Simulation summary

According to HSE06, with r2SCAN's spin-orbit correction, SiSe$_{2}$ (space group I-42d, #122) has a computed absorber energy bandgap (E$_{g}$) in the photodiode of 3.36 eV.
According to harmonic phonons (r2SCAN+U, with PBEsol's Born charges), Gd$_{3}$CuO$_{6}$ (space group P-1, #2) has a r2SCAN+U frequency of the lowest cell-doubling zone-boundary phonon (imaginary modes listed as negative) of -34 cm^-1, a highest Γ-point phonon frequency without LO-TO splitting (r2SCAN+U) of 629 cm^-1, a wavenumber of the largest imaginary mode at the r²SCAN+U level (written as negative, 0 if absent) of -34 cm^-1, a lowest optical phonon frequency at Γ from r2SCAN+U (negative if imaginary) of 73 cm^-1, a maximum phonon frequency ω$_{max}$ calculated with r²SCAN+U of 648 cm^-1 and a minimum r2SCAN+U frequency over Γ-point optical phonons and cell-doubling zone-boundary phonons of -34 cm^-1.
At the HSE06+D3 level, P (space group C2/m, #12) shows a ΔH$_{f}$ of 0.26 eV/atom. Measurements on P (red) find a formation enthalpy of -18 kJ/mol (relative to white P).
According to HSEsol, Cu2Ga2Te3S (space group C2) (remark: without LO-TO splitting) has a highest Γ-point phonon frequency of 323 cm^-1.
At the HSE level, Sc2GeTe4 (space group C2/m) shows a computed minimum direct band gap of 1.57 eV.
According to the Boltzmann equation for a metal (on r2SCAN's electron-phonon coupling, with PBEsol's spin-orbit correction), NiAs-type ScTe (space group P63/mmc) has a r2SCAN electron mean free path at room temperature, including any spin-orbit correction of 4.8 nm, a phonon-limited electrical resistivity at room temperature (r2SCAN, including any spin-orbit correction) of 43.59 μΩ-cm, a line resistivity at 8 nm linewidth and 300 K (square cross-section, r2SCAN with any spin-orbit coupling correction) of 38.3 μΩ-cm, a Drude relaxation time at room temperature of 11.5 fs, a resistivity anisotropy ρ$_{max}$/ρ$_{min}$ (r2SCAN, with any spin-orbit correction) of 2.16 and an electrical resistivity due to phonon scattering at room temperature in the direction of highest conductivity (r²SCAN plus any spin-orbit coupling correction) of 27.99 μΩ-cm.
At the r²SCAN level, zincblende AlSb shows a mass density of 4.19 g/cm³, a signed distance to the hull of all other phases (positive above) of -266 meV atom⁻¹ and an E$_{coh}$ of 3.33 eV/atom. In experiments on it, the density is 4218 kg/m³ (298 K) and the cohesive energy is 160 kcal/mol.
At the r2SCAN's bands fitted to HSE06's (with spin-orbit coupling) level, InGaAsP (space group R3m, #160) shows an E$_{g}$ used (HSE06+SOC) of 0.72 eV.
According to Boltzmann equation in the hybrid HSE06, Zn$_{4}$B$_{6}$O$_{12}$Se (space group I-43m, #217) has an average phonon broadening relative to mode frequency at room temperature from the BTE with the HSE06 hybrid functional of 0.88 %.
According to r²SCAN, CuGaSnSe$_{4}$ (space group I-4, #82) has a κ$_{lat}$ along the a axis at room temperature from the phonon Boltzmann equation in r2SCAN of 4.96 W/m-K, a b-axis κ$_{l}$ at room temperature obtained by solving the BTE with the r²SCAN functional of 4.96 W/m-K, a r2SCAN BTE lattice thermal conductivity along c at room temperature of 6.09 W/m-K, a mean free path above which phonons carry half of the heat at room temperature (Boltzmann transport, r²SCAN) of 89.9 nm, a directionally averaged lattice thermal conductivity κ$_{l}$ at room temperature for a monoisotopic composition (Peierls–Boltzmann equation, r2SCAN) of 5.44 W/m-K and a fractional four-phonon contribution to the inverse lifetime of heat-carrying phonons at room temperature from Boltzmann transport theory at the r2SCAN level of 10.4 %.
According to HSE06+D3, GeTe$_{2}$ (space group I-42d, #122) has a ΔH$_{f}$ of 0.00 eV/atom.
At the r2SCAN+rVV10 level, In2GeTe6 (space group C2/c) shows an atomic volume of 37.6 Å³ per atom.